Computed values

Formula  System  Functional  Remark  Result
bare W(110) slab  B atom (in BH2; bonded to 2 H, and to 4 W of the surface) of the adsorbed product of the step BH3 → BH2* + H*, coverage 0.88 × 10¹⁴ cm⁻²  r2SCAN+rVV10  the product may have lower forms  boron–hydrogen bond length 1.24 Å; shortest B–W bond length to the surface 2.16 Å; d$_{max}$(B–W) to the surface 2.69 Å; vertical distance above the highest heavy atom of the adsorbate-free surface 1.5 Å
GaAs (gallium arsenide)  B at the Ga position adjacent to H at an interstitial site, charge state -1, C_3v symmetry  PBEsol at r2SCAN's lattice  -  B–H bond length at the defect (64-site supercell, single k-point) 1.226 Å